Simulation summary

Task: estimate the r²SCAN+rVV10 result for a 5-atom Bi cluster on monolayer 1T-PtSe2 (lowest heaped or upright form).
Answer: d_min(Bi-Bi) in the cluster 2.98 Å, shortest distance to a surface Se atom 2.89 Å, cluster charge by Bader (QTAIM) partitioning 0.50 e, ms of the cluster (Hirshfeld, net) 0.3 μB and adhesion energy relative to the free cluster frozen in its supported geometry (positive = bound) 1.30 eV

Q: What does r²SCAN+rVV10 give for a 3-atom bismuth nucleus on the surface of monolayer MoTe₂ (lowest-energy structure lying parallel to the surface)?
A: The d_min(Bi-Bi) in the cluster is 2.87 Å, the shortest distance to a surface Te atom is 3.53 Å, the cluster charge by Bader (QTAIM) partitioning is 0.13 e, the ms of the cluster (Hirshfeld, net) is 0.8 μB and the adhesion energy relative to the free cluster frozen in its supported geometry (positive = bound) is 0.80 eV.

Task: estimate the r²SCAN+rVV10 result for a 3-atom Bi cluster on Ru(0001) covered by a full monolayer of H in fcc hollow sites (lowest-energy structure lying parallel to the surface).
Answer: d_min(Bi-Bi) in the cluster 3.25 Å, shortest distance to a surface Ru atom 2.70 Å, cluster charge by Bader (QTAIM) partitioning 0.93 e, ms of the cluster (Hirshfeld, net) 0.0 μB and adhesion energy relative to the free cluster frozen in its supported geometry (positive = bound) 5.04 eV